DFT results

the reaction O2* → 2 O* on Ru(0001) precovered with 2.0 tmm per nm² (1.02 nm² cell, tmm: trimethylenemethane) was studied in harmonic transition-state theory on optB88-vdW//rev-vdW-DF2 (remark: the same calculation in rev-vdW-DF2 missed its lab check on clean surfaces' barriers; an adsorbed state may be short-lived; it may split as it lands; no saddle, as the path falls straight to the products), where its 200 °C forward rate constant, log10(k/s⁻¹) equals 12.9, its 300 °C forward rate constant, log10(k/s⁻¹) equals 12.8 and its 400 °C forward rate constant, log10(k/s⁻¹) equals 12.7.